Computed values

According to r2SCAN on r2SCAN+rVV10 geometries, the La_Hf–V_O complex at the head-to-tail 90° (011) domain wall in orthorhombic Pca21 HfO2 (a twin that exchanges b and c, by the operation (a,c,b), charge +1, defect at (0.5, 0, 0.5) and (0.25, -0.25, 0.75) of the non-polar parent's cell, 3-fold O site, one defect per 74 Å² of wall) (remark: not checked against measurements; the periodic cell distorts the wall's potential step; uncorrected for its images' field, which can attract the wall) has a size of its energy difference between the two domains of 0.279 eV.

According to r2SCAN+rVV10, H adsorbed on clean Si(100)-p(2×2) with tilted dimers, 13.5 atoms/nm² (1.18 nm^2 surface supercell) (remark: a rebuilt layer, which a real surface needn't reach; this method missed its lab check on level shifts) has a shift of the vacuum level from the unmodified surface (against the potential deep in the slab) of -0.36 eV.

At the rev-vdW-DF2 level, Mo(CH3C(CH2)(CH3)N)((CH3)3CN)(N(CH3)2)2 adsorbed on Si-terminated hexagonal MoSi2(10-11) (remark: some starts fell apart, so it may be short-lived) shows a C-H bond length within the adsorbate of 1.15 Å, a longest C-C bond length within the adsorbate of 1.55 Å, a longest Mo-N bond length within the adsorbate of 2.42 Å and a longest C-N bond length within the adsorbate of 1.53 Å.

At the LAK on r2SCAN geometries level, an O atom (bonded to 1 In, 1 Ga and 2 Zn; 2.65 Å from the defect) at an O vacancy holding one H (charge -1; as H on metal; the missing O was bonded to 2 Ga and 1 Zn; nearest metals Zn at 1.4 Å, Ga at 1.4 Å, Ga at 2.0 Å, Zn at 3.4 Å and Zn at 3.7 Å) in amorphous phase of InGaZnO4 (3 K/ps quench) (remark: such values missed their lab check; a learned potential made the glass; it may ionize in a larger cell; metals trap two of the electrons, and in HSE06 such forms are almost never as stable as charge +1) shows a quadrupole coupling C_Q of ¹⁷O of -3.47 MHz.

According to ωB97M-V without VV10//ωB97X-D3(BJ), gaseous TiF4(thf) (name: tetrafluoro(tetrahydrofuran)titanium) has a dipole moment of 5.84 D.

At the r2SCAN+rVV10 level, AlN(10-10), with one NH2 on each top Al and one H on each top N, after replacing 6.5 NH2 per nm² by Cl (0.93 nm² cell) shows a shift of the vacuum level from the unmodified surface (against the potential deep in the slab) of 2.46 eV.

At the r2SCAN level, a single interstitial Cu atom in a-Y2O3 (q = 0 e, averaged over the simulation cells) (remark: a learned potential made the glass; charge or spin leaves the guest in some cells) shows a Bader charge of Cu (at the start of migration) of 0.26 e, a net spin moment (at the start of migration) of 1 μB, a distance from Cu to its nearest atom (at the start of migration) of 1.88 Å and a strain energy of the glass (at the start of migration) of -0.46 eV.

At the rev-vdW-DF2//r2SCAN+rVV10 level, the reaction C6H15OSi* + H* → C6H16OSi at a full inhibitor layer of butyl(dimethylamino)dimethylsilane (bound by SiMe2(nBu)(NMe2) + H* → SiC6H15* + C2H7N; 0.7 per nm²) on SiOCH, modeled as methylated amorphous SiO2 with 2.8 Si-CH3 and 1.4 OH per nm² (simulation cell cross-section 1.45 nm²) (remark: r2SCAN+rVV10 missed its lab check on layers' densities and losses; from a constrained structure, not a true saddle; one patch of a glass that a learned potential made; the products lie above the transition state; the saddle may be that of another motion; the slab may have a lower form) shows an activation barrier of 5.33 eV.

At the r2SCAN-D4//ωB97X-D3(BJ) level, gaseous TeHF (name: fluorohydridotellurium) (remark: not checked against measurements) shows a vertical ionization energy of 9.09 eV, an adiabatic ionization energy of 9.06 eV, a vertical electron affinity of 0.67 eV and an anion vertical detachment energy of 2.11 eV.

At the r2SCAN+rVV10 level, the reaction B-O + HF → B-F + H-O of one molecule with one B-O bond in amorphous Si30B8O72 (borosilicate glass, 4 B : 15 Si) (at one 1.37 Å bond picked for a low transition state, with the attacked B bonded to 3 O, and the leaving O to 1 B and 1 Si at an angle of 124° to the bond, at the transition state) (remark: the glass is a bond-switching model) shows a Bader charge of the attacked B of 2.45 e, a Bader charge of the leaving O of -1.55 e, a Bader charge of the molecule's F of -0.77 e and a Bader charge of the transferred H of 0.69 e.

According to PBE0-D3(BJ)//ωB97X-D3(BJ), gaseous MoOF4 (name: tetrafluorooxomolybdenum) (remark: not checked against measurements) has a vertical ionization energy of 14.12 eV, an adiabatic ionization energy of 13.19 eV, a vertical electron affinity of 2.81 eV, an adiabatic electron affinity of 3.34 eV and an anion vertical detachment energy of 3.84 eV.

At the r2SCAN+rVV10 level, antipolar orthorhombic (Pbca) ZrO2 with Sr on 3.12% of the cation sites and compensating vacancies on 1.56% of the O sites (clamped to the polar phase's (001) plane at +3% biaxial strain, in its own lowest orientation, one quasi-random Zr31SrO63 cell) shows a mean Bader charge of Sr of 1.61 e, a mean Bader charge of Zr of 2.68 e and a mean Bader charge of O of -1.35 e.

At the PBEsol ΔSCF on r2SCAN+rVV10 geometries level, a surface Al atom (bonded to 6 Ru and 3 Al, and to F of the adsorbate; level with the adsorbate-free surface's top heavy atom) beside reacted SiF4 (split into F3Si (on Ru) and F (on Al and Ru)) on bare RuAl(110) (coverage 1.00 per nm²) (remark: its lab check passed, but had no case like this; its calibration, in a metal, may not carry over; other products may be lower) shows a core-level Al 2p3/2 binding energy (from the Fermi level, calibrated to one measured line) of 72.41 eV.

According to rev-vdW-DF2, subsurface H_i below the stepped Mo(321) surface (adsorbate density 14.4 H nm⁻² (8/cell), lowest-energy subsurface position of the weakest-bound atom for depths down to 2.15 Å, remaining adsorbates on the surface) has a largest displacement of a host atom (in the cell, from all its H atoms together) of 0.22 Å and a strain energy of the host lattice (in the cell, from all its H atoms together) of 0.68 eV.

According to HSE06, a Si dangling-bond defect with one Si-Ge and two Si-Si back bonds near the interface between nitrided SiO2 and (110)-oriented Si0.75Ge0.25 epitaxially strained to Si (at a depth of 1.0 Å in the Si0.75Ge0.25 from interface 2) (remark: one site in one model; one charge is only metastable; this method failed its lab check on Si and SiC) has a transition level above valence band of Si0.75Ge0.25 (+1/0) of -0.13 eV, a transition level below conduction band of Si0.75Ge0.25 (+1/0) of 1.02 eV, a transition level above valence band of amorphous SiO2 (+1/0) of 3.77 eV and a transition level below conduction band of amorphous SiO2 (+1/0) of 3.70 eV.

According to HSE06 on r2SCAN geometries, an O atom (neighbours Ga at 1.81 Å (which has 4 O), Zn at 1.86 Å (3 O), Zn at 1.96 Å (4 O); 2.75 Å from the defect) at an O vacancy holding one H (charge +1; as H on metal; the missing O was bonded to 2 Ga and 2 Zn; nearest metals Ga at 1.8 Å, Zn at 2.0 Å, Ga at 2.5 Å, Zn at 2.7 Å and Zn at 2.9 Å) in a-GaZnO (Ga:Zn = 1:1) (remark: such values missed their lab check; a learned potential made the glass) has a quadrupole coupling C_Q of ¹⁷O of 5.55 MHz and a field-gradient asymmetry η of 0.54.

According to rev-vdW-DF2, SiClI(ads) on Si-terminated WSi2(112), tetragonal phase (remark: this method missed its lab check) has a formation energy (against HCl(g), SiH4(g), HI(g) and H2(g)) of -2.48 eV.

According to r2SCAN+rVV10 on rev-vdW-DF2 geometries, an ordered monolayer of the thiol C4H10S (R-SH → RS* + H*, R = butyl, H* on a surface anion) on bare wurtzite ZnO(10-10) (3.98 molecules per square nanometre, with 2 in the computational cell) (remark: not checked against measurements) has a reaction energy per molecule (from the uncoated surface and the gas, negative if favourable) of -2.26 eV.

According to r2SCAN+rVV10, one CO molecule in Si22C22O33H66 model of organosilicate glass (SiCOH) with a methyl-to-silicon ratio of 1 (most favorable site in one cell, center to nearest glass atom 2.07 Å before insertion, shortest contact after insertion 2.52 Å for O–H, no thermal motion) (remark: the glass is a bond-switching model) has a Bader charge of the molecule of -0.01 e, a bond length in the molecule of 1.137 Å, a largest displacement of an atom of the glass of 0.77 Å and a strain energy of the glass of 0.06 eV.

At the harmonic transition-state theory on rev-vdW-DF2 level, the reaction RhCp(CO)2* → Rh(CO)2* + (Cp)* on Rh(111) precovered with 3.8 NH per nm² (cell cross-section 1.57 nm^2) (remark: this method missed its lab check on clean surfaces' barriers; DFT didn't follow the whole path; may be too fast, as any rise to the separated fragments isn't counted) shows a log10 of the forward rate constant in s⁻¹ (200 °C) of 8.4, a log10 of the forward rate constant in s⁻¹ (300 °C) of 9.2, a log10 of the forward rate constant in s⁻¹ (400 °C) of 9.7 and a log10 of the reaction probability per collision from the gas (300 °C, if the layer doesn't block it) of 0.0.

At the PBEsol level, Ti_Si in C54-titanium disilicide (remark: not checked against measurements) shows a relaxation volume of 5.0 Å³, a slope of the formation energy with tensile biaxial strain in the (001) plane of -20 meV/% and a slope of the formation energy with tensile strain under uniaxial stress along [100] of -20 meV/%.

At the HSE06 on r2SCAN geometries level, a Ga atom (neighbours O at 1.84, 1.90, 1.93 and 2.03 Å; nearest metal Ga at 3.11 Å; 1.94 Å from the defect) at an O vacancy holding one H (charge 0; as H on metal; the missing O was bonded to 3 Ga; nearest metals Ga at 1.8 Å, Ga at 1.8 Å, Ga at 1.9 Å, Ga at 3.1 Å and Ga at 3.7 Å) in amorphous Ga2O3 (remark: a learned potential made the glass; this form is never the stable one in HSE06) shows a net s spin on the atom (in its PAW sphere) of 0.003 electrons, a net p spin on the atom (in its PAW sphere) of 0.003 electrons and a net d spin on the atom (in its PAW sphere) of 0.001 electrons.

At the PBEsol level, cubic Ir2P (diiridium phosphide) (Fm-3m) (remark: not checked against measurements; the lattice has imaginary phonons at 295 K in one or more functionals) shows a squared Drude plasma energy of 61.2 eV².

At the ωB97M-V/SMD//B3LYP-D4 level, the second transition state in the aqueous cleavage of the Si-Si bond of SiH2(OH)-SiF3 (a cluster model of silicon) by HF (3 further explicit waters, etchant at 1 mol/L, associative path; at this point: Si-Si breaks) shows a Si-Si Wiberg bond order (bond to the leaving group) of 0.28, an intrinsic atomic orbital charge on the central Si of 1.35 e and an intrinsic atomic orbital charge on the leaving Si of 1.10 e.